Computed values

## NaPt$_2$S$_3$ in R$\bar{3}$m
vdW-DF2 results
frequency of the lowest Γ-point optical mode (negative values denote imaginary frequencies): 74.24 cm^-1

## KNa2Sb in R3m
PET-MAD-S 1.6 (machine-learned potential) results
frequency of the lowest Γ-point optical mode (negative values denote imaginary frequencies): 65.66 cm^-1

## Mg5ZnO6 in P-3m1, at 10 GPa
DFT (PBEsol) results
frequency of the lowest Γ-point optical mode (negative values denote imaginary frequencies): 109.5 cm^-1
lattice thermal conductivity at room temperature, averaged over x, y and z: 22.69 W/m·K
lattice contribution to the thermal conductivity normal to the c axis at room temperature: 27.50 W/m·K
κ$_L$ along the c axis at room temperature: 13.07 W/m·K
lattice thermal conductivity (κ$_{xx}$ + κ$_{yy}$ + κ$_{zz}$)/3 at room temperature with one isotope per element: 24.64 W/m·K

## GeSn$_7$ in Cm, at 4 GPa
DFT (PBEsol) results
frequency of the lowest Γ-point optical mode (negative values denote imaginary frequencies): 13.67 cm^-1

## CoIrPtTi in Pmmm
DFT (PBEsol) results
frequency of the lowest Γ-point optical mode (negative values denote imaginary frequencies): 120.0 cm^-1

## ScAgCuGa in F-43m
HSE06 hybrid DFT results
frequency of the lowest Γ-point optical mode (negative values denote imaginary frequencies): 107.8 cm^-1

## Be$_3$CdS$_3$Se in Pmm2, -3% uniaxial strain along [100]
HSE06 hybrid DFT results
frequency of the lowest Γ-point optical mode (negative values denote imaginary frequencies): 69.01 cm^-1

## Co$_9$Ta$_2$Ti in P$\bar{3}$m1, -3% biaxial strain in the (0001) plane
EAM (force field) results
frequency of the lowest Γ-point optical mode (negative values denote imaginary frequencies): 84.97 cm^-1

## HfNH in F-43m
DFT (PBEsol) results
frequency of the lowest Γ-point optical mode (negative values denote imaginary frequencies): 392.8 cm^-1

## ZrSnPtS6 in P3m1
rVV10 results
frequency of the lowest Γ-point optical mode (negative values denote imaginary frequencies): 25.85 cm^-1

## AlBa$_2$SiZn$_2$ in P$\bar{6}$m2
DFT (PBEsol) results
frequency of the lowest Γ-point optical mode (negative values denote imaginary frequencies): 60.69 cm^-1
basal-plane resistivity due to electron-phonon scattering at room temperature: 36.94 μΩ·cm
ρ$_c$ (phonon-limited, 300 K): 510.8 μΩ·cm
λ$_{ep}$: 0.456
electronic mean free path at room temperature: 4.469 nm

## h-Al$_2$Ti, -3% biaxial strain in the (100) plane, other dimensions held
HSE06 hybrid DFT results
frequency of the lowest Γ-point optical mode (negative values denote imaginary frequencies): 235.2 cm^-1